Calculated properties

We ran WC on Hg2Cd3STe4 [Imm2] (remark: doubtful: it includes the strain energy of another functional's geometry) and found that its E_form is -0.29 eV/atom.